Computed values

Calculations on a Ca_Zr center in m-zirconia (q = -1, S = 1/2, approximately C1 symmetry) with r2SCAN on HSE06 geometries (remark: this charge is never the stable one) yield a total net spin on calcium atoms of 0.00 electrons, a total net spin on oxygen atoms of 1.04 electrons and a total net spin on zirconium atoms of -0.04 electrons.